Calculated properties

[DFT (r2SCAN)] Ba3Nb4O12 [Im-3m]: phonon-limited resistivity at 300 K = 19.0 μΩ cm
[r2SCAN+rVV10] Mg(BF4)2 (magnesium fluoroborate) [C2/m]: rms displacement at 298 K (F, a) = 0.139 Å, rms displacement at 298 K (F, b) = 0.141 Å, rms displacement at 298 K (F, c) = 0.157 Å
[DFT (r2SCAN)] RbLa2NbO6 [C2/m], at 300 K: cubic forces at classical thermal displacements percent of harmonic = 15, four phonon percent of heat carrying phonons scattering = 4, tunnelling percent of conductivity = 11
[r2SCAN with spin–orbit coupling] ZnIn4P4S [R3m], hole carriers (remark: The undoped crystal's own electrons and holes change the coefficient by 10 μV/K or more up to 10¹⁸ per cm³ at 900 K, and the second set's often at heavier doping and lower temperature too. Those values hang on the gap, and on giving electrons and holes the same relaxation time. r2SCAN usually makes a gap too narrow. HSE06 gives these bands a gap of 1.36 eV): highest power factor over relaxation time (300 K) = 5.7 ×10¹⁰ W/(m K² s), highest power factor over relaxation time (600 K) = 13 ×10¹⁰ W/(m K² s), highest power factor over relaxation time (900 K) = 20 ×10¹⁰ W/(m K² s)
[r2SCAN+rVV10] Ba(SCN)Cl·H2O [Pnma]: mean phonon frequency (Cl) = 144 cm-1
[HSE06 with spin–orbit coupling] NbO2 [P21/c]: undoped conductivity over relaxation time (600 K) = 0.00013 ×10¹⁸ per Ω m s, undoped conductivity over relaxation time (900 K) = 0.011 ×10¹⁸ per Ω m s
[r2SCAN with spin–orbit coupling] olivine-type Mg2SiS4 [Pnma], electron carriers: Seebeck coefficient at 300 K (doping 1e+18 per cm³) = -413 μV/K, Seebeck coefficient at 300 K (doping 1e+19 per cm³) = -221 μV/K, Seebeck coefficient at 300 K (doping 1e+20 per cm³) = -75 μV/K, Seebeck coefficient at 300 K (doping 1e+21 per cm³) = -34 μV/K
[DFT (r2SCAN)] KNiIO6 [P312]: static dielectric constant = 7.8
[DFT (r2SCAN)] ReO3-type uranic oxide: strongest Raman line efficiency = 0 ×10⁻⁹ per cm per sr, total Raman efficiency = 0 ×10⁻⁹ per cm per sr, mean electronic permittivity = 5.84
[r2SCAN+U] Ca2NiCoSi4O12 [C2], at 300 K: lattice thermal conductivity = 7.3 W/(m K), isotopically pure lattice thermal conductivity = 7.3 W/(m K), lattice thermal conductivity in 100 nm grains = 5.3 W/(m K), lattice thermal diffusivity = 2.9 mm²/s, isochoric heat capacity = 2.54 MJ/(m³ K), heat capacity weighted anharmonic linewidth percent of frequency = 1.4
[r2SCAN+U] Sr2FeAlO6 [P4/mmm]: rms displacement at 298 K (Sr, c) = 0.072 Å, rms displacement at 298 K (Sr, perpendicular to c) = 0.072 Å, rms displacement at 298 K (Fe, c) = 0.052 Å, rms displacement at 298 K (Fe, perpendicular to c) = 0.054 Å, rms displacement at 298 K (Al, c) = 0.065 Å, rms displacement at 298 K (Al, perpendicular to c) = 0.061 Å
[DFT (r2SCAN)] RbAuH4 [C2/c]: vibrational free energy (50 K) = 137 meV/atom, vibrational free energy (100 K) = 132 meV/atom, vibrational free energy (200 K) = 116 meV/atom, vibrational free energy (298 K) = 94 meV/atom, vibrational free energy (600 K) = 0.0 meV/atom, vibrational free energy (1000 K) = -168 meV/atom
[hybrid DFT (HSE06)] Dy3InC [Pm-3m]: undoped Seebeck coefficient (300 K) = -30 μV/K, undoped Seebeck coefficient (600 K) = -27 μV/K, undoped Seebeck coefficient (900 K) = -17 μV/K
[r2SCAN+U and HSE06] Zn2Mn3O8 [P6_3mc]: largest longitudinal e = 0.15 C/m², largest longitudinal d = 0.3 pC/N, largest shear d = 0.4 pC/N, size of hydrostatic d = 1.2 pC/N, largest longitudinal g = 2.8 mV m/N, largest thickness coupling k2 = 0.1 %
[r2SCAN+rVV10] YTeF [P4/nmm], T/K = 300: cubic forces at classical thermal displacements percent of harmonic = 15, four phonon percent of heat carrying phonons scattering = 10, tunnelling percent of conductivity = 11
[DFT (r2SCAN)] Ag5(BF4)F4 [I-4]: energy above hull = 88 meV/atom, cohesive energy = 3.62 eV/atom, density = 5.68 g/cm³
[DFT (r2SCAN)] matlockite-type neodymium oxide chloride (remark: 4f levels left out): energy above hull = 0.0 meV/atom, density = 5.82 g/cm³
[HSE06 with spin–orbit coupling] AuInSnS3 [Cmcm]: undoped conductivity over relaxation time (a, 600 K) = 3.6e-05 ×10¹⁸ per Ω m s, undoped conductivity over relaxation time (a, 900 K) = 0.0040 ×10¹⁸ per Ω m s, undoped conductivity over relaxation time (b, 600 K) = 5.8e-05 ×10¹⁸ per Ω m s, undoped conductivity over relaxation time (b, 900 K) = 0.0062 ×10¹⁸ per Ω m s, undoped conductivity over relaxation time (c, 600 K) = 3.4e-05 ×10¹⁸ per Ω m s, undoped conductivity over relaxation time (c, 900 K) = 0.0034 ×10¹⁸ per Ω m s
[DFT (r2SCAN)] Y6MoO12 [R-3], oxygen 1s core state, reference: IrO2, in space group 136: binding energy from the valence band top = 527.61 eV, binding energy shift = -2.39 eV, initial state part of the shift = -3.81 eV, screening part of the shift = 1.42 eV
[DFT (r2SCAN)] SnSbF5 [Cc]: elastic constant (C11) = 38.9 GPa, elastic constant (C12) = 4.7 GPa, elastic constant (C13) = 12.3 GPa, elastic constant (C22) = 25.8 GPa, elastic constant (C23) = 8.0 GPa, elastic constant (C33) = 34.2 GPa
[hybrid DFT (HSE06)] KMoO3(IO3) [P2_1/c], potassium 2p3/2 core state: binding energy from the valence band top = 288.89 eV
[r2SCAN+U and HSE06] Cs2CoSiO4 [Cmc2_1]: largest longitudinal e = 0.02 C/m², largest longitudinal d = 1.5 pC/N, size of hydrostatic d = 0.5 pC/N, largest thickness coupling k2 = 0.0 %, largest shear thickness coupling k2 = 0.2 %, largest clamped film e31f = 0.08 C/m²
[r2SCAN and r2SCAN+rVV10] AgAlSnTe4 [I-4]: highest polar longitudinal frequency = 324 cm-1
[r2SCAN with spin–orbit coupling] MoP2O8 [P2_12_12], electron carriers (remark: The electrons are so heavy that they may hop rather than move in bands, which the calculation assumes): Seebeck coefficient at 600 K (doping 1e+18 per cm³) = -798 μV/K, Seebeck coefficient at 600 K (doping 1e+19 per cm³) = -600 μV/K, Seebeck coefficient at 600 K (doping 1e+20 per cm³) = -401 μV/K, Seebeck coefficient at 600 K (doping 1e+21 per cm³) = -200 μV/K